Calculated properties

Compound, Symmetry, Functional, Remark, Mixing enthalpy with respect to I41/amd SrCaO2 and I41/amd SrCaS2 [meV atom⁻¹]
Ca2Sr2SO3, "Imm2, no. 44", DFT-PBEsol, doubtful: the cell and its end members may not have kept one structure, 162.8
CaSrSO, "I4_1md, no. 109", MACE-MPA-0 (machine-learned potential), doubtful: the cell and its end members may not have kept one structure, 122.6